1. Pb3Sn3S2Se4 (space group C2), -1% equibiaxial strain in (010): PET-OMat-S (machine-learned potential) (remark: without LO-TO splitting) highest Γ-point phonon frequency 195 cm-1
2. VCr3 (space group Fm-3m): r²SCAN volume per atom 11.6 A^3/atom
3. AuMgRbTe2 (space group Cmme): evGW0@r2SCAN theoretical VBM–CBM gap 3.25 eV
4. SnGe2STe2 (space group P3m1): r2SCAN-L CBM effective mass 0.24 m0